Simulation summary

Formula, Space group, Case, Functional, Result
VPd9In2, P4/mmm, -, r2SCAN meta-GGA, computed band gap 0.0 eV
LaRu4P3, P4/mmm, -, r2SCAN meta-GGA, reflectivity (450 nm) 48 %; reflectivity (550 nm) 47 %; reflectivity (633 nm) 43 %; reflectivity (650 nm) 44 %
Y5SnS5, C2/m, 119Sn Mössbauer spectroscopy, r2SCAN+rVV10, Sn Mössbauer isomer shift with respect to CaSnO3 or SnO2 1.97 mm/s; Sn quadrupole splitting -0.18 mm/s; Sn-site V_zz 1.92 ×10²¹ V/m²; EFG asymmetry parameter η at the Sn site 0.84
FeCo4Ni4, I4/mmm, -, r2SCAN meta-GGA, absorption cross section per unit volume of a small sphere in water from 400 to 700 nm 13 μm²/μm³; absorption cross section per unit volume of a small sphere in water from 700 to 1350 nm 3.9 μm²/μm³
Ac3Pa2N5S2, I4/mmm, -, r2SCAN meta-GGA, effective hole mass parallel to the ab plane 0.52 m_0
Sr2AlWO6, I4/mmm, -, r2SCAN+U, effective hole mass parallel to the ab plane 2.0 m_0; hole effective mass along c 43 m_0
Cu3SiSeS3, Cm, -, r2SCAN meta-GGA, reflectivity (450 nm) 22 %; reflectivity (550 nm) 16 %; reflectivity (633 nm) 12 %; reflectivity (650 nm) 11 %
niobium dioxyfluoride, Ima2, -, r2SCAN with spin–orbit coupling, energy separation of the spin-split valence bands 0.00 meV; spin-splitting energy ΔE (CB) 0.00 meV; conduction-band spin-splitting coefficient α 0.15 eV Å
Cs2TiCu2Po4, C222, -, r2SCAN+rVV10, per-atom electron population of the occupied Po(6p) states 4.7; band center ε_6p − E_VBM of occupied Po states -2.32 eV
CuPtS2, Pmna, -, r2SCAN meta-GGA, avg. Bader vol. (Cu) 13.2 Å³; avg. Bader vol. (Pt) 21.7 Å³; avg. Bader vol. (S) 19.1 Å³
SrTeO3, P21/c, -, r2SCAN meta-GGA, hole effective mass along the a axis 2.8 m_0; effective mass of holes in the b direction 6.5 m_0; out-of-plane hole effective mass (⊥ ab) 12 m_0
MgZn2-type ZrOs2, -, -, r2SCAN meta-GGA, bulk elastic modulus 280 GPa
Rb3TiF6, P-1, -, r2SCAN+U, Ti-site V_zz 8.31 ×10²¹ V/m²; EFG asymmetry parameter η at the Ti site 0.32; magnitude of e²qQ/h at the Ti site 49.7 MHz; position of the highest-frequency peak in the titanium NQR spectrum 10.5 MHz
Heusler TbAg2In, -, -, r2SCAN meta-GGA, plasma frequency 4.96 eV; root mean square (RMS) electron velocity on the Fermi surface 7.65 ×10⁵ m/s; interconnect figure of merit ρλ 16.3 ×10⁻¹⁶ Ω m²
Y3RhAu2Zn3, P-62m, -, r2SCAN meta-GGA, per-atom electron population of the occupied Zn(3d) states 10; centroid of the occupied Zn 3d PDOS (E_F = 0) -7.29 eV
CaRh3O4, Pm-3n, -, r2SCAN meta-GGA, mean local plus induced spin moment per Rh atom 0.36 Bohr magnetons